First-principles data

Pd4NiAu (P4/mmm, tetragonal) by PBEsol -> density of electronic states g(E) within roughly 0.2 eV on either side of the Fermi level 1.229 states/eV per atom, spin polarisation of the electronic states near the Fermi level -43.12 %, G_H 62.89 GPa, E_VRH 170.8 GPa, elastic tensor component C11 288.3 GPa, elastic tensor component C12 135.2 GPa
SrPdCuGe2 (I-4m2, tetragonal) by PBEsol -> density of electronic states g(E) within roughly 0.2 eV on either side of the Fermi level 0.471 states/eV per atom, G_H 35.84 GPa, E_VRH 94.47 GPa, elastic tensor component C11 150.2 GPa, elastic tensor component C12 40.09 GPa, elastic tensor component C13 66.54 GPa